First-principles data

- Ni(111) with adsorbed BH$_2$Cl: rev-vdW-DF2 shortest bond from adsorbate B to surface Ni 2.01 Å, shortest bond from adsorbate H to surface Ni 1.68 Å, shortest bond from adsorbate Cl to surface Ni 2.38 Å, B-H bond length within the adsorbate 1.30 Å, B-Cl bond length within the adsorbate 1.85 Å
- Si-O hydrolysis aided by F⁻ (aqueous, SiO$_2$ modeled as the cluster Si(OH)$_2$F-OSiH$_3$), with 3 extra explicit water molecules and 1 M etchant, via an associative route: LC-ωPBE-D3(BJ)/SMD//B3LYP-D4 (remark: this method missed its lab check; the change with temperature is unreliable) log10 of the Eyring rate per bond in s⁻¹ (80 °C, 1 mol/L of etchant) 5.1
- amorphous Ga-Zn oxide (Ga:Zn = 5:1), Ga atom (neighbours O at 1.87, 1.87, 1.94 and 1.95 Å; H at 1.68 Å; nearest metal Ga at 2.83 Å; 1.68 Å from the defect) at an O vacancy holding two H (charge 0; as two H on metals; the missing O was bonded to 2 Ga and 2 Zn; nearest metals Zn at 1.8 Å, Ga at 2.0 Å, Ga at 2.1 Å, Zn at 2.3 Å and Ga at 3.3 Å): DFT-r2SCAN (remark: not checked against measurements; a learned potential made the glass; with the core hole its sign may differ) initial-state Ga 1s binding-energy shift (relative to its element's mean in the defect-free film) 0.00 eV, initial-state Ga 1s binding-energy shift (relative to the same atom without the defect) 0.02 eV
- clean W(110) vs. a-Si$_3$N$_4$, σ(NH$_2$) = 4.3 nm⁻², σ(NH) = 4.3 nm⁻², initial uptake of bis(cyclopentadienyl)dimethylhafnium after the inhibitor butanal (100 Pa; a layer with a one-molecule gap in each cell wherever it stays), P$_{prec}$ = 10 Pa: transition-state theory on rev-vdW-DF2//r2SCAN+rVV10 (no better than guessing on published processes) (remark: this method missed its lab check on sticking probabilities; first steps on ideal surfaces, not a film's selectivity; one patch of a glass that a learned potential made; the slab has a lower form; this approach missed its lab check on selectivity; uptake on W(110) is rough) log10 of the uptake rate on W(110) over that on Si3N4 (150 °C) 5.7, log10 of the uptake rate on W(110) over that on Si3N4 (250 °C) 4.7